Computed values

Formula, Space group, System, Functional, Result
Mg-Zr-Pd compound MgZr2Pd9, P4/mmm, "neutral zirconium-on-palladium antisite defect (ZrPd) (site 3 of 4), 24 atoms per supercell", DFT (PBEsol), density of states within about 0.4 eV of the Fermi level 0.450 states/eV per atom
C15 TaCo2, Fd-3m, "Rh substituting for Co, 1 in 16", r2SCAN meta-GGA, density of states within about 0.4 eV of the Fermi level 1.018 states/eV per atom; spin polarisation near the Fermi level -0.07 %; net spin moment of the cell 24.59 μB; largest spin moment on one atom 1.594 μB